Q: What does r²SCAN give for Sc3Co (Pnma)?
A: The density is 3.99 g/cm^3, the signed distance to the hull of all other phases (positive above) is 22 meV per atom, the cohesive energy Ec is 4.32 eV/atom and the N(EF) is 0.98 per eV per atom.

Q: What does a fit to the RPA's screening (on r²SCAN's bands) give for AgCd2AlS4 (I-42m)?
A: The range-separation parameter is 1.25 Å⁻¹.

Q: What does r²SCAN give for Hf2SnGeO8 (I-42m)?
A: The density is 8.67 g/cm^3, the signed distance to the hull of all other phases (positive above) is 83 meV per atom and the cohesive energy Ec is 6.30 eV/atom.

Task: estimate the r²SCAN result for Ce2Ta2C3 (R-3m).
Answer: magnetization M 0.0 μB/atom